Calculated properties

r2SCAN on HSE06 geometries gives Nb on Zr's site next to interstitial F in monoclinic ZrO2 [P21/c] (charge +1, spin 1/2, about C1 symmetry, nucleus: Zr with 7 O at 2.07 to 2.29 Å and 1 F at 2.25 Å, 2.22 Å from the atom with the most spin) (remark: a lower, rearranged state exists; the isotropic part is numerically unsure by about 3 MHz; the isotropic part lacks core polarization; in a test radical the isotropic part was over 25% off the all-electron value) a ⁹¹Zr isotropic hyperfine coupling constant of 3.33 MHz.

HSE predicts that Sc on Hf's site next to Si on Hf's site in HfZrO4 [Pc] (polar orthorhombic phase, Hf and Zr in alternate (001) planes, charge 0, spin 1/2, about C1 symmetry, nucleus: Zr with 7 O at 2.04 to 2.34 Å, 3.53 Å from the atom with the most spin) (remark: a lower, rearranged state exists; the isotropic part is numerically unsure by about 3 MHz; the isotropic part lacks core polarization) has a ⁹¹Zr isotropic hyperfine coupling constant of 3.31 MHz.